DFT results

Crystal; Symmetry; Case; Functional; Remark; Site spin magnetisation (Voronoi-cell integration) [electrons]; Atomic s spin population ρs (PAW sphere) [electrons]; net p-electron spin within the atom's projector augmented-wave sphere [electrons]; d-orbital spin population in the atom's PAW sphere [electrons]; f component of the site's PAW-sphere spin magnetisation [electrons]
α-Al2O3; R-3c; Ga on Al's site next to Y on Al's site, charge -1, spin 1/2, about C1 symmetry, nucleus: Y with 6 O at 2.03 to 2.34 Å, part of the defect, 2.75 Å from the atom with the most spin; HSE06 hybrid DFT; this charge is never the stable one; 0.070; 0.005; 0.014; 0.065; 0.009